Q: What does GGA-PBEsol give for GeNO2Sc (Imma) (remark: doubtful)?
A: The mean electronic relative permittivity is 6.920 and the long-wavelength refractive index (mean over directions) is 2.631.

Q: What does PET-OMat-S (machine-learned potential) give for Mo4Pd (Fmmm)?
A: The lowest optical phonon at the zone centre (negative if imaginary) is -69.34 cm⁻¹.

Task: estimate the GGA-PBEsol result for Ba2HfSe4 (I4/mmm).
Answer: volume 30.3 Å³/atom

Q: What does GGA-PBEsol give for B2O6SrTl (R-3)?
A: The elastic constant C33 is 95.50 GPa, the elastic constant C44 is 34.77 GPa, the Poisson's ratio (Hill average) is 0.353, the longitudinal speed of sound in a polycrystal is 4.954 km/s, the transverse speed of sound in a polycrystal is 2.364 km/s and the elastic Debye temperature is 337.1 K.

Q: What does GGA-PBEsol give for BaSb2SrZn (Cmc21) (remark: without LO-TO splitting)?
A: The top optical phonon is 159 cm-1.

Q: What does MACE-MPA-0 (machine-learned potential) give for AlCuSi2Sr (I-4m2)?
A: The bulk modulus is 74 GPa.

Task: estimate the HISS+SOC result for BLuRu3 (Pm-3m).
Answer: density of states within about 0.2 eV of the Fermi level 0.571 states/eV per atom

Task: estimate the DD-r2SCANH result for barium sulfite (P21/m) (on the lattice of BaSeO3).
Answer: calculated band gap 7.58 eV

Q: What does AK13 give for CuKO (I4/mmm)?
A: The calculated band gap is 2.30 eV.

Q: What does DFT-LDA give for zinc-blende SiGe (F-43m)?
A: The Poisson's ratio (Hill average) is 0.220, the Vickers hardness (empirical estimate) is 8.758 GPa, the longitudinal speed of sound in a polycrystal is 6.387 km/s, the transverse speed of sound in a polycrystal is 3.826 km/s and the elastic Debye temperature is 456.0 K.

Q: What does GGA-PBEsol give for ordered MgS0.8Te0.2 (I-4m2) (remark: without LO-TO splitting)?
A: The top optical phonon is 379 cm-1.

Q: What does r²SCAN give for As3BiGa4 (P-43m)?
A: The density is 5.944 g/cm³, the mean distance to the nearest neighbour is 2.511 Å, the lattice constant a is 5.839 Å and the mean distance from the Bi site to its 4 nearest neighbours is 2.645 Å.

Q: What does r²SCAN give for AgNa3Te (P63/m) (remark: without LO-TO splitting)?
A: The top optical phonon is 264 cm-1.

Task: estimate the PET-OMat-S (machine-learned potential) result for triiron aluminide (Fm-3m) (+3.6% biaxial strain in the (111) plane, other dimensions held).
Answer: energy relative to the unstrained cell 30.65 meV/atom and mean in-plane stress, positive in tension 10.83 GPa

Task: estimate the GGA-PBEsol result for Cs2SnGeF2Br4 (Pm).
Answer: energy of formation -1.70 eV/atom

Q: What does GGA-PBEsol give for AlPPt5 (P4/mmm)?
A: The density of states within about 0.2 eV of the Fermi level is 0.146 states/eV per atom.